First-principles data

compound & symmetry & system & theory & remark & result & experimental value \\
\hline
metallic silver & Im$\bar{3}$m, no. 229 & - & LDA & - & electronic density of states at the Fermi level N(E$_{F}$) 0.276 states/eV per atom; ⟨v$_{F}$⟩ 14.01 10⁵ m/s; second-order elastic constant C$_{11}$ 127.5 GPa; second-order elastic constant C$_{12}$ 139.9 GPa; second-order elastic constant C$_{44}$ 75.82 GPa & - \\
rock-salt ZrC & Fm-3m & - & PET-MAD-S 1.6 (machine-learned potential) & without LO-TO splitting & top zone-centre optical mode 395 cm-1 & zone-centre TO phonon = 13 THz (zone-centre optical mode, TO and LO not distinguished) \\
Co$_{2}$PtPd & Pmmm, no. 47 & -0.75% biaxial strain in the (001) plane & LDA & - & calculated E$_{g}$ 0.00 eV & - \\
antiperovskite La3InN & Pm-3m & -2% biaxial strain in the (001) plane & r2SCAN & without LO-TO splitting & top zone-centre optical mode 327 cm-1 & - \\
NiGaZn2 & P4/mmm & - & PBE & without LO-TO splitting & top zone-centre optical mode 216 cm-1 & - \\
zincblende mercury(II) selenide & - & - & r2SCAN+D4 & - & calculated E$_{g}$ 0.00 eV & band gap = 0.0 eV (zero-gap material) \\
GaInAsSb & R3m & - & optB86b-vdW & - & E$_{form}$ -0.08 eV/atom & - \\
CsY$_{2}$CAs & P4mm, no. 99 & +1% biaxial strain in the (001) plane, other dimensions held & WC & - & calculated E$_{g}$ 0.38 eV & - \\